DFT results

According to HSE03, Bi3InN4 (I4/mmm) has a computed band gap of 0.0 eV.